Computed values

PBE+D4 predicts that GaAl2N3 in No. 186 (+5.4% [1-100]/[0001] shear strain) has a harmonic average of the effective mass of holes over crystal directions of 0.686 m0.
PBEsol predicts that GaAlAsSb in No. 156 has a V/N of 25.7 Å3/atom.
PBE+D3(BJ) gives ordered AlSe0.5S0.5 in No. 164 a C33 of 37.59 GPa, a C44 of 8.86 GPa and a Voigt-Reuss-Hill Poisson ratio ν_VRH of 0.250.
PBE gives calcite-type indium borate ((0001) plane strained biaxially by -1.5%, remaining dimensions unchanged) a strain energy of 6.625 meV/atom and a ⟨σ∥⟩ (tension positive) of -6.589 GPa.